Crystal  Case  Functional  Remark  EB(O 1s) (adsorbate-free surface E_vac = 0, calibrated to one experimental line) [eV]  O 1s binding energy shift relative to the substrate peak [eV]  Initial-state contribution to the substrate-referenced oxygen 1s binding-energy shift [eV]  Final-state contribution to the O 1s core-level shift relative to the substrate peak [eV]
hydroxylated monoclinic HfO2 (001) facet with 7.6 μ-OH groups per nm²  surface O atom (bonded to H and 2 Hf, and to Mg of the adsorbate; 0.2 Å above the adsorbate-free surface's top heavy atom) beside the adsorbed product of the step O-H* + MgCp2 → O-Mg(C5H5)* + CpH, adsorbed at an areal density of 0.95/nm²  r2SCAN ΔSCF on r2SCAN+rVV10 geometries  its lab check passed, but had no case like this; the product may have lower forms  537.03  1.72  0.57  1.15